{"compound": "trigonal Ag2F(10-10)/rock-salt NdN(100) junction", "method": "r²SCAN+rVV10", "remark": "this method failed a lab check: work of separation", "work of separation [J/m²]": 1.74}
{"compound": "orthorhombic RuSb2(010)/hexagonal MoSe2(0001) junction", "method": "r²SCAN+rVV10", "work of separation [J/m²]": 0.35, "shortest distance across [Å]": 3.52, "interface dipole [eV]": -0.04}
{"compound": "Ti4P3/c-BN(001)", "method": "r²SCAN with HSE06 band edges", "remark": "this method failed its lab check", "electron barrier [eV]": 3.54, "hole barrier [eV]": 2.24}
{"compound": "crystalline IrTa/a-HfSiO4 interface", "method": "r2SCAN", "remark": "a learned potential made the glass; this method failed its lab check", "effective work function [eV]": 4.745}
{"compound": "crystalline Ta3NbN4/a-ZrO2 interface, with 7 interfacial O atoms per nm²", "method": "r2SCAN", "remark": "a learned potential made the glass", "work function of the parted electrode [eV]": 6.702}
{"compound": "hexagonal MoSe2(0001)/tetragonal SnO2(101) junction", "method": "r²SCAN+rVV10", "work of separation [J/m²]": 0.48, "shortest distance across [Å]": 2.96, "interface dipole [eV]": -0.68}
{"compound": "Ge–Si1−xSnx (x = 0.09375) heterointerface on Si0.25Ge0.75(110)", "method": "HSE06 + SOC", "electron barrier from the first layer into the second [eV]": -0.334, "hole barrier from the first layer into the second [eV]": 0.542, "calculated first layer's gap [eV]": 0.646, "calculated second layer's gap [eV]": 0.854}
{"compound": "tetragonal ZnSnP2(101) covered by hexagonal Ru(10-10)", "method": "r²SCAN+rVV10 with HSE06 band edges", "remark": "this method failed a lab check: a barrier's change between two metals on one substrate", "electron barrier [eV]": 1.13, "hole barrier [eV]": 0.59}
{"compound": "O in place of As at the interface of TiN(001) on In0.5Ga0.5As(001)", "system": "1.44×10¹⁴ per cm²", "method": "HSE06", "remark": "an idealized interface; the same calculation in r2SCAN failed its lab check on Si and Ge", "energy relative to the main interface site (in place of As, in the interior of In0.5Ga0.5As) [eV]": 1.89, "energy relative to the main interface site (in place of As, in the third atomic layer of In0.5Ga0.5As) [eV]": 1.16, "energy relative to the main interface site (in place of As, in the first atomic layer of In0.5Ga0.5As) [eV]": 0.00}
{"compound": "Al(111) on AlF3(01−12) (rhombohedral trifluoride structure)", "method": "r²SCAN+rVV10 with HSE06 band edges", "electron barrier [eV]": 2.44}
{"compound": "Td-WTe2(001)/tetragonal Y2Ge2O7(100) junction", "method": "r²SCAN+rVV10", "remark": "this method failed a lab check: work of separation", "work of separation [J/m²]": 0.36}
{"compound": "Pt3Si on 4H-SiC(0001)", "method": "r²SCAN with HSE06 band edges", "remark": "this method failed its lab check", "electron barrier [eV]": 1.82, "hole barrier [eV]": 1.31}